According to r²SCAN+rVV10, a 5-layer stack of MoS2 in AbA BcB CbC BcB AbA stacking (sites lettered from the bottom, anions in capitals) (remark: not checked against measurements) has an avg. ESP at layer 5 atoms minus avg. ESP at layer 4 atoms (bottom-up numbering) of 47.4 mV and a net electron transfer from layer 4 to the overlying layer 5 of -1.70 ×10¹² cm⁻².
At the r²SCAN+rVV10 level, a 5-layer stack of WSe2 in AbA CaC AcA BaB AbA stacking (sites lettered from the bottom, anions in capitals) (remark: not checked against measurements) shows an avg. ESP at layer 5 atoms minus avg. ESP at layer 4 atoms (bottom-up numbering) of -6.8 mV and a net electron transfer from layer 4 to the overlying layer 5 of 0.11 ×10¹² cm⁻².
At the r²SCAN+rVV10 level, a 5-layer stack of BN in Ab Bc Ca Ab Bc stacking (sites lettered from the bottom, anions in capitals) (remark: not checked against measurements) shows an avg. ESP at layer 5 atoms minus avg. ESP at layer 4 atoms (bottom-up numbering) of 93.9 mV and a net electron transfer from layer 4 to the overlying layer 5 of -2.94 ×10¹² cm⁻².
At the r²SCAN+rVV10 level, a 5-layer stack of WS2 in AbA BcB CaC AbA CaC stacking (sites lettered from the bottom, anions in capitals) (remark: not checked against measurements) shows an avg. ESP at layer 5 atoms minus avg. ESP at layer 4 atoms (bottom-up numbering) of 46.0 mV and a net electron transfer from layer 4 to the overlying layer 5 of -1.65 ×10¹² cm⁻².